compound  symmetry  system  theory  remark  result
hydroxylated hexagonal La2O3(0001), with 10.0 OH per nm²  -  band of the La-O stretch of O bonded to Hf and three La (the higher in wavenumber of 2 such; one mode per cell) at the reacting site after the step O-H* + O-HfCl3* → (O)2HfCl2* + HCl (earlier: HfCl4 binds at O-H and loses Cl as HCl), 1.2 nm² cell  rev-vdW-DF2  such values missed their lab check in r2SCAN+rVV10; one of several forms of this termination; the product may have lower forms; less sure, as it couples to atoms that were held  harmonic wavenumber 414 cm-1
wurtzite gallium nitride  P6_3mc, no. 186  F interstitial paired with a Be atom occupying a Ga lattice site, charge -1, Cs symmetry, local vibrational mode: the 2nd highest of 7  HSE06 at r2SCAN's lattice  may lie within the host's longitudinal optical band  harmonic wavenumber 782 cm-1
pristine Mo(110) slab  -  band of the torsion of CH3 bonded to three Mo (one mode per cell) at the reacting site after the step OMe* → O* + CH3* (earlier: OMe is adsorbed alone), 1.1 nm² surface cell  r2SCAN+rVV10  such values missed their lab check in r2SCAN+rVV10; the product may have lower forms  harmonic wavenumber 430 cm-1; harmonic wavenumber with D in place of H 305 cm-1
amorphous InGaZnO4 with 6.9 OH per nm²  -  band of the symmetric Mo-O stretch of O bonded to Mo (one mode per cell) at the reacting site before the step O-MoO2Cl* + H2O → O-MoO2(OH)* + HCl (earlier: MoO2Cl2 binds at O-H and loses Cl as HCl), 1.2 nm² cell  rev-vdW-DF2  such values missed their lab check in r2SCAN+rVV10; one small patch, and a learned potential made the glass  harmonic wavenumber 954 cm-1
hydroxylated α-cristobalite SiO2(101) (single silanols, 4.9 OH/nm²)  -  band of the O-H stretch of weakly hydrogen-bonded OH bonded to Si (the lower in wavenumber of 2 such; one mode per cell) at the reacting site after the step O-H* + BCl3 → O-BCl2* + HCl, 1.6 nm² surface cell  rev-vdW-DF2  such values missed their lab check in r2SCAN+rVV10; the product may have lower forms  harmonic wavenumber 3541 cm-1
ferroelectric orthorhombic hafnium oxide  -  O self-interstitial paired with a Si atom occupying a Hf lattice site, charge +2, at a 3-fold site of O, C1 symmetry, local vibrational mode: the 3rd highest of 4  HSE06 at r2SCAN's lattice  its lab check passed, but had no case like this  harmonic wavenumber 893 cm-1
β-gallium oxide  -  S atom occupying an O lattice site paired with a Mg atom occupying a Ga lattice site, charge +3, at a 6-fold site of Ga and a 3-fold site of O, C1 symmetry, local vibrational mode: the highest of 2, mainly a stretch of O-S  PBEsol at r2SCAN's lattice  its lab check passed, but had no case like this; may lie within the host's longitudinal optical band  harmonic wavenumber 829 cm-1
bare (100) facet of MgO  -  band of the antisymmetric N-C stretch of CH3 bonded to N (one mode per cell) at the reacting site after the step SiMe3(NMe2) → SiMe3* + NMe2*, 1.4 nm² surface cell  r2SCAN+rVV10  such values missed their lab check in r2SCAN+rVV10; the product may have lower forms  harmonic wavenumber 1153 cm-1; harmonic wavenumber with D in place of H 1154 cm-1
4H-SiC  P63mc  C on Si's site next to Ga on Si's site, 4H polytype, charge -1, Cs symmetry, local vibrational mode: the 3rd highest of 4, in a phonon gap  PBEsol at r2SCAN's lattice  its lab check passed, but had no case like this  harmonic wavenumber 697 cm-1
β-phase Si3N4 (0001) surface with areal densities of 6.0 NH2/nm² and 6.0 NH/nm²  -  band of the wag of BH2 bonded to B and N (mixed with the twist of BH2 bonded to B and N; the higher in wavenumber of 2 such; one mode per cell) at the reacting site after the step N-H* + B2H6 → N-B2H5* + H2, 1.5 nm² surface cell  DFT (PBEsol)  such values missed their lab check in r2SCAN+rVV10; the product may have lower forms  harmonic wavenumber 1052 cm-1
pristine Ir(111) slab  -  loss peak (mostly the symmetric C-H stretch of CH3 bonded to Si) in the infrared difference spectrum (after less before, reacting groups only, field normal to the surface, 20 cm-1 line width) of the step SiMe3* → SiMe2* + Me* (earlier: SiMe3(NMe2) dissociates at its bond to NMe2), 1.0 nm² surface cell  r2SCAN+rVV10  such values missed their lab check in r2SCAN+rVV10; the product may have lower forms  harmonic wavenumber 2979 cm-1
Si0.5Ge0.5(100), with OH on each dimer's Si and H on its Ge, on alternate sides of the row  -  band of the torsion of OH bonded to Si (2 modes per cell) at the reacting site after the step O-H* + MoO2Cl2 → O-MoO2Cl* + HCl, 1.2 nm² surface cell  DFT (PBEsol)  one random arrangement of the alloy; the product may have lower forms  harmonic wavenumber (intensity-weighted mean) 469 cm-1
NH2/H-terminated Si(100)-(2×1) (one of each per dimer, all NH2 on the same side of the dimer row)  -  band of the antisymmetric Hf-N stretch of N bonded to two C and Hf (mixed with the rock of CH3 bonded to C; rock of CH3 bonded to N; one mode per cell) at the reacting site after the step N-H* + Hf(NEtMe)4 → N-Hf(NEtMe)3* + HNEtMe, 1.2 nm² surface cell  r2SCAN+rVV10  the product may have lower forms  harmonic wavenumber 568 cm-1; harmonic wavenumber with D in place of H 490 cm-1
pristine Ru(0001) slab  -  gain peak (mostly the C-O stretch of CO bonded to Ru) in the infrared difference spectrum (after less before, reacting groups only, field normal to the surface, 20 cm-1 line width) of the step CoCp(CO)2 → Co(C5H5)(CO)* + CO*, 1.0 nm² surface cell  r2SCAN+rVV10  such values missed their lab check in r2SCAN+rVV10; the product may have lower forms  harmonic wavenumber 1986 cm-1
cubic Sc2O3  Ia-3  vacancy of O next to interstitial H, charge 0, C1 symmetry, local vibrational mode: the 2nd highest of 2  DFT (r2SCAN)  the H fills the vacancy  harmonic wavenumber 997 cm-1; harmonic wavenumber (D in place of the defect's H) 726 cm-1
alpha-alumina  -  La atom occupying an Al lattice site paired with a C atom occupying an Al lattice site, charge +1, C1 symmetry, local vibrational mode: the highest of 3  DFT (r2SCAN)  its lab check passed, but had no case like this  harmonic wavenumber 1443 cm-1; harmonic wavenumber (¹³C in place of ¹²C at the defect's C) 1401 cm-1; harmonic wavenumber (¹⁸O in place of ¹⁶O at an O 1.28 Å from the defect's C) 1430 cm-1
bixbyite In2O3  Ia-3  C on O's site next to Ti on In's site, charge +2, C1 symmetry, local vibrational mode: the highest of 2, mainly a stretch of O-C  RPBE at r2SCAN's lattice  its lab check passed, but had no case like this  harmonic wavenumber 1024 cm-1
HfZrO4  Pc  W on Hf's site next to interstitial H, polar orthorhombic phase, Hf and Zr in alternate (001) planes, charge 0, C1 symmetry, local vibrational mode: the highest of 3, mainly a stretch of W-H  DFT (r2SCAN)  -  harmonic wavenumber 2092 cm-1; harmonic wavenumber (D in place of the defect's H) 1486 cm-1
cubic yttrium oxide  -  N atom occupying an O lattice site paired with an Al atom occupying an Y lattice site, charge +3, C1 symmetry, local vibrational mode: the highest of 6  PBEsol at r2SCAN's lattice  its lab check passed, but had no case like this  harmonic wavenumber 895 cm-1
zinc-blende gallium arsenide  -  Ga-on-As antisite paired with a C atom occupying an As lattice site, charge -1, Cs symmetry, local vibrational mode: the 3rd highest of 3  RPBE at r2SCAN's lattice  the structure may be metastable in r2SCAN; may depend on the cell's size and k-points  harmonic wavenumber 556 cm-1
pristine Co(0001) slab  -  band of the Mo-Cl stretch of Cl bonded to Mo (one mode per cell) at the reacting site after the step MoO2Cl2 → MoO2Cl* + Cl*, 0.8 nm² surface cell  rev-vdW-DF2  such values missed their lab check in r2SCAN+rVV10; the product may have lower forms  harmonic wavenumber 397 cm-1
clean Ge(001)-(2×1) surface  -  band of the bend of SiH bonded to two Cl and Ge (the higher in wavenumber of 2 such; one mode per cell) at the reacting site after the step SiH2Cl2(g) → SiHCl2* + H* (at the two atoms of one dimer (bare Ge and bare Ge)), 2.6 nm² surface cell  DFT (PBEsol)  the product may have lower forms  harmonic wavenumber 735 cm-1
pristine Rh(111) slab  -  band of the antisymmetric deformation of CH3 bonded to C (mixed with the umbrella of CH3 bonded to C; the lower in wavenumber of 2 such; one mode per cell) at the reacting site before the step Et* + H* → C2H6 (earlier: C2H6 dissociates at a bond to H), 1.0 nm² surface cell  DFT (PBEsol)  such values missed their lab check in r2SCAN+rVV10  harmonic wavenumber 1266 cm-1
rutile germanium dioxide  P4_2/mnm, no. 136  Si atom occupying a Ge lattice site paired with a F atom occupying an O lattice site, charge +1, C2v symmetry, local vibrational mode: the highest of 2, mostly of atoms other than the defect's Si and F  HSE06 at r2SCAN's lattice  its lab check passed, but had no case like this; may lie within the host's longitudinal optical band  harmonic wavenumber 900 cm-1